Simulation summary

When a sheet of Sn3S4Se2 (+3% biaxial strain in its plane) is calculated with DFT (LDA), the ionization potential is 6.64 eV.
We ran MS2 on an isolated sheet of ordered AuBr$_{0.5}$I$_{0.5}$ (remark: doubtful) and found that its ionization potential is 6.11 eV.